Computed values

## ZrRu2 (P63/mmc), geometry optimized at the r²SCAN level
LAK + Boltzmann transport with a constant relaxation time results
remark: the same calculation in r2SCAN missed its lab check on Hall coefficients for a constant mean free path; the mean Hall coefficient's sign depends on the scattering that is assumed
ordinary Hall coefficient R0 at 295 K in a weak field parallel to a (negative for electron-like carriers): -0.102 ×10⁻¹⁰ m³/C
295 K low-field ordinary Hall coefficient (B along c, electrons negative, holes positive): -2.64 ×10⁻¹⁰ m³/C
ordinary ⟨RH⟩ (295 K, B → 0, orientation average): -0.948 ×10⁻¹⁰ m³/C

## zinc-blende GaP (F-43m), W on Ga's site, with the pure elements as reservoirs
r2SCAN with HSE06 band edges results
remark: not checked against measurements
formation energy with the Fermi level at midgap: 3.02 eV
preferred defect charge q with the electron chemical potential at mid-gap: 0.00 e

## the reaction CH2CH* + O* → C2H2* + OH* on W(110)
RPBE//rev-vdW-DF2 results
remark: not checked against measurements
reaction energy relative to isolated adsorbed species, without coadsorbate interactions: -0.03 eV

## the gas-phase reaction Ti(MeCp)(OMe)3 → Ti(MeCp)(OMe)2 + OMe
CCSD(T)//PBE0-D3(BJ) results
remark: not checked against measurements
bond strength as the dissociation enthalpy at T = 298 K: 367.4 kJ/mol